- Y0.8Pr0.2O1.5/Si interface: r2SCAN with hybrid band edges (remark: a learned potential made the glass; this method failed its lab check; 4f levels left out) conduction band offset (Y0.8Pr0.2O1.5 minus Si) 1.777 eV, valence band offset (barrier for holes from Si into Y0.8Pr0.2O1.5) 2.537 eV
- TiN (001)/C-terminated ζ-Fe2N-type W2C (110) stack: r2SCAN+rVV10 interfacial cleavage energy 2.40 J m-2, interfacial work of adhesion (bounded above by 2γ of the metal) 2.40 J m-2, Young contact angle θY 70 °, interface distance d_int 2.09 angstrom
- AgInS2 (110) [I-42d]/DyCl3 (010) [Cmcm]: r2SCAN+rVV10 with HSE06 band edges (remark: 4f levels left out) barrier height for holes going from AgInS2 to DyCl3 2.24 eV, barrier height for electrons going from DyCl3 to AgInS2 -1.09 eV
- VGe2/AlGaN2 (0001) interface: r2SCAN with HSE06 band edges (remark: this method failed its lab check) barrier height ΦBn 1.96 eV, barrier height ΦBp 2.23 eV
- CaSnO3 (001) [Pnma] on an AlAs (110) [F-43m] substrate: r2SCAN+rVV10 work of separation (WoS) 2.02 J m-2, shortest distance across the interface 1.84 angstrom, interface dipole Δ -1.11 eV
- GeO2 (100) [P4_2/mnm] on a ZrO2 (110) [P2_1/c] substrate: r2SCAN+rVV10 work of separation (WoS) 0.87 J m-2, shortest distance across the interface 1.81 angstrom, interface dipole Δ 1.99 eV
- Na as an interstitial at the interface of Ge on Si0.25Ge0.75(001), 1.59×10¹⁴ per cm²: DFT (r2SCAN) (remark: the alloy is an ordered stand-in) energy change on moving from the main interface site to an interstitial site in the interior of Si0.25Ge0.75 -0.02 eV, ΔE (interface interstitial minus main interface site) 0.00 eV, interstitial energy in the germanium interior with respect to the main interface site 0.04 eV
- TiSi (001) [Pnma]/ZnGeN2 (100) [Pna2_1]: r2SCAN+rVV10 with HSE06 band edges (remark: this method failed a lab check: a barrier's change between two metals on one substrate) barrier height ΦBn 1.34 eV, barrier height ΦBp 1.93 eV
- Hf2Si (211) [I4/mcm] on a GaN (110) [F-43m] substrate: r2SCAN+rVV10 shortest distance across the interface 1.82 angstrom, interface dipole Δ -0.02 eV
- AuSn4 (001) [Ccce] on a Rb2Se (111) [Fm-3m] substrate: r2SCAN+rVV10 shortest distance across the interface 2.77 angstrom, interface dipole Δ 2.61 eV
- ZnSe0.8125Te0.1875–Si0.0625Ge0.9375 heterointerface, pseudomorphic on GaAs(110): HSE06 + spin-orbit coupling (remark: this method failed a lab check: barrier for electrons) barrier height for electrons going from ZnSe0.8125Te0.1875 to Si0.0625Ge0.9375 -0.167 eV
- ZrPt3 on AlGaN2(0001): DFT (r2SCAN) γ_int 1.35 J m-2
- Pd (001)/zircon-type HfSiO4 (101) stack: r2SCAN+rVV10 interface distance d_int 2.11 angstrom
- interfacial B_Si in the graded model of SiO2 on Si(111), areal density 1.95 × 10¹⁴ cm⁻²: DFT (r2SCAN) (remark: a nearly equal site gives another shift; energies inside the insulator are largely the cost of charging the slab; an idealized interface; this method failed its lab check) site energy when replacing oxygen in the interior of SiO2, with the main interface site taken as zero 2.43 eV
- AlAs (110) [F-43m]/AlGaAs2 (100) [P-4m2] [zincblende (110)], fit 3: hybrid DFT (HSE06) (remark: this method missed its lab check) barrier height for holes going from AlAs to AlGaAs2 -0.25 eV, barrier height for electrons going from AlGaAs2 to AlAs -0.04 eV
- amorphous Hf0.9Be0.1O1.9 on GaN: r2SCAN with hybrid band edges (remark: a learned potential made the glass) valence band offset (barrier for holes from GaN into Hf0.9Be0.1O1.9) 1.084 eV
- crystalline Ti3TaC4 on an Al2O3 substrate, interfacial oxygen 7 nm⁻²: r2SCAN with HSE06 band edges (remark: a learned potential made the glass; doubtful) barrier height ΦBp 4.231 eV
- Ba0.5Ca0.5SnO3–KTa0.75Sb0.25O3 heterointerface, pseudomorphic on KTa0.75Sb0.25O3(001): a dielectric-dependent hybrid + spin-orbit coupling barrier height for holes going from Ba0.5Ca0.5SnO3 to KTa0.75Sb0.25O3 -0.327 eV, theoretical Eg(Ba0.5Ca0.5SnO3) 4.237 eV, theoretical Eg(KTa0.75Sb0.25O3) 4.124 eV
- Hf0.6Sc0.4O1.8/InP interface: dielectric-dependent PBE0 (remark: a learned potential made the glass; this method failed its lab check) theoretical gate dielectric bandgap 6.074 eV
- HfW2/Cd2SeTe (001) interface: r2SCAN with HSE06 band edges (remark: this method failed its lab check) barrier height ΦBn 0.06 eV, barrier height ΦBp 1.04 eV
- 1L-PbI2 on a Ru (0001) electrode: r2SCAN+rVV10 unrelaxed separation energy per unit area 0.598 J m-2, vertical distance between the monolayer and the surface 2.866 angstrom, contact work function 5.220 eV, vacuum level shift on adding the 2D layer -1.048 eV
- PbTe (100) [Fm-3m]/ZnGa2S4 (100) [I-4]: r2SCAN+rVV10 with HSE06 band edges barrier height for holes going from PbTe to ZnGa2S4 1.94 eV
- Ba2MgWO6 (100) [Fm-3m] on a SrTiN2 (001) [P4/nmm] substrate: r2SCAN+rVV10 work of separation (WoS) 3.00 J m-2, shortest distance across the interface 2.02 angstrom, interface dipole Δ 2.31 eV
- Fd-3m Ge(100) on Fm-3m BaS(100): r2SCAN+rVV10 work of separation (WoS) 0.55 J m-2, shortest distance across the interface 2.39 angstrom, interface dipole Δ 1.30 eV